We ran r2SCAN+rVV10 on the (221) face of AlOs in Pm-3m and found that its surface formation energy is 3.07 J/m2.
We ran r2SCAN+rVV10 on Y4TeS2 in R-3m (remark: the magnetic order is undecided) and found that its magnetization M is 0.03 μB per atom.
We ran DD-RSH-CAM with spin-orbit coupling on YAl3N4 in Cm and found that its computed difference between the lowest direct and fundamental band gaps (E_dir − Eg) in DD-RSH-CAM is 0.57 eV.
When BiSb2Te4 in R-3m is calculated with r2SCAN+D4, the ρ is 6.91 g/cm^3, the E_hull (compound itself excluded from the hull) is 81 meV/atom and the N(EF) is 0.50 per eV per atom.